DFT results

Q: What does r2SCAN+rVV10 give for C₂₀H₂₂AuF₆N₂O₆Sb (space group P-1)?
A: The Au-site Vzz is -62.2 ×10²¹ V/m² and the EFG asymmetry parameter η at the Au site is 0.20.

Task: estimate the r2SCAN result for Cu2PtSi (space group Imm2).
Answer: Pt-site Vzz -2.99 ×10²¹ V/m², EFG asymmetry parameter η at the Pt site 0.92 and EFG asymmetry parameter η at the Si site 0.43